| compound | system | functional | remark | isotropic ⁹¹Zr HFCC [MHz] |
|---|---|---|---|---|
| monoclinic ZrO2 | carbon-hafnium pair (C_O–Hf_Zr), charge +1, spin 1/2, on the O site with 3 Zr at a mean 2.09 Å, about C1 symmetry, nucleus: Zr with 7 O at 2.04 to 2.29 Å, 3.15 Å from the atom with the most spin | HSE | the isotropic part is numerically unsure by about 3 MHz; the isotropic part lacks core polarization | -16.4 |